Computed values

Crystal  Symmetry  System  Functional  Remark  Result  experiment
(001) ordered Zr0.2Ti0.8N surface  I4/m  6.5 Å film  PBEsol  -  work function 2.8 eV  -
TiNbAlC  P-3m1  neutral C antisite on the Al site (C_Al), 32-atom cell, from the pure elements  SevenNet-0 (machine-learned potential)  -  defect formation energy 2.8 eV  -
GeS2  -  2D sheet  HSE06  -  ionization energy 6.4 eV  -
ordered WS1.5Se0.5  P3m1  neutral Se antisite on the S site (Se_S) (site 2 of 3), 24-atom cell, from the pure elements  PBE+D3(BJ)  -  defect formation energy 0.6 eV  -
TiAgZn3P4  P-43m  Te substituting for P, 1 in 16  r2SCAN+SOC  doubtful  density of states within about 0.4 eV of the Fermi level 0.314 states/eV per atom  -
L10 NiFe  P4/mmm  (110) surface, 8.7 Å film  PBEsol  -  surface energy 2.8 J/m2  -
(100) CuBiSCl2 surface  Cmcm  4.0 Å film  PBEsol+D3  -  electron affinity 4.6 eV  -
InSbSe3  R3m  sheet, 1 layer  HSE06  doubtful  electron affinity 4.9 eV  -
wurtzite MgTe  P6_3mc  -  LDA  -  calculated band gap 2.1 eV  band gap 3.49 eV (β, wurtzite, direct)
ordered Mg0.375Zn0.625O  Imm2  Bi atom occupying a Mg lattice site (Bi_Mg) (site 2 of 3), 1 in 6  PBE+D3  doubtful: it includes the strain energy of another functional's geometry  substitution energy 5.2 eV  -
NaCl-type SrO  -  Ag atom occupying a Sr lattice site (Ag_Sr), 12.5% Ag  PBEsol  doubtful  net spin moment of the cell 0.342 μB; largest spin moment on one atom 0.083 μB  -
(010) TiTaCoAl3 surface  Amm2  5.5 Å film  PBEsol  -  work function 4.3 eV  -
LiAgF2  Pmn21  -  PET-MAD-S 1.6 (machine-learned potential)  -  energy of formation -2.1 eV/atom  -
BaPbZrNbO6  I4/mmm  -  RPBE  doubtful: it includes the strain energy of another functional's geometry  energy of formation -2.5 eV/atom  -
alpha-GeTe  -  -  PBE  doubtful  calculated widest gap near the Fermi level 0.743 eV; calculated gap between filled and empty levels 0.743 eV  optical gap 0.5 eV
AgCuAl2  Cm  -  PBE  -  volume 15 Å³/atom  -
(10-10) wurtzite CuI surface  P6_3mc  14.5 Å film  rev-vdW-DF2  doubtful: it includes the strain energy of another functional's geometry  surface energy 0.2 J/m2  -
(001) TaSTe surface  I-4m2  5.2 Å film  PBEsol  -  density of states within about 0.2 eV of the Fermi level 0.474 states/eV per atom  -
ZnGa2S4  R-3m  sheet, 2 layers  r2SCAN+D3(BJ)  -  hole mass (harmonic mean over directions) 0.602 m_e  -
GeSi2N4  Cc  -  PBE  -  calculated widest gap near the Fermi level 3.405 eV; calculated gap between filled and empty levels 3.405 eV  -
NaHg2  -  (10-10) slab, about 14 Å thick, with Ag for the outermost Hg  revPBE  doubtful  density of states within about 0.2 eV of the Fermi level 0.385 states/eV per atom  -
ordered W0.5Mo0.5N  P6_3/mmc  neutral O interstitial (O_i), 32-atom cell  PBE  doubtful: the average over energy may be far from the value at the Fermi level itself, and can even change the other way  density of states within about 0.4 eV of the Fermi level 0.347 states/eV per atom  -
delta-GaSe  P63mc  sheet, 2 layers  rev-vdW-DF2  -  hole mass (harmonic mean over directions) 2.001 m_e  -
SbTaSe4  Cm  2D sheet, 2 layers  r²SCAN  -  density of states within about 0.2 eV of the Fermi level 0.273 states/eV per atom  -
(111) antifluorite Mg2Sn surface  -  3.9 Å film  revPBE  -  ionization energy 3.7 eV  -
Ga4TeSeS2  -  2D sheet  vdW-DF  doubtful  ionization energy 5.5 eV  -
Ni2InBi  Pmn21  (100) surface, 6.0 Å film  r²SCAN  doubtful: it includes the strain energy of another functional's geometry  surface energy 1.0 J/m2  -
(101) ZnIn2 surface  I4/mcm  6.5 Å film  PBE  -  work function 4.0 eV  -
(010) Na3In2CoO6 surface  C2/m  9.4 Å film  HSE06  -  calculated smallest direct gap 2.924 eV  -
Hf2ZrTi2N5  Imm2  -  PBEsol  -  energy of formation -1.9 eV/atom  -
Co5Cu  P-62m  -  EAM (force field)  -  shear modulus (Hill average) 65.62 GPa; Young's modulus (Hill average) 175.3 GPa; elastic constant C11 259.0 GPa; elastic constant C12 149.3 GPa; elastic constant C13 112.1 GPa; elastic constant C33 335.4 GPa  -
NbWSSe3  P3m1  -  rev-vdW-DF2  -  lattice constant a 3.345 Å; lattice constant c 12.74 Å  -